Calculated properties

compound	space group	functional	ΔE(2+ → 3+) [eV per ion]	volumetric shrinkage −ΔV/V on valence change from 2+ to 3+ [%]
Eu2Os2B2C	C2/m	r2SCAN+U	0.28	9.3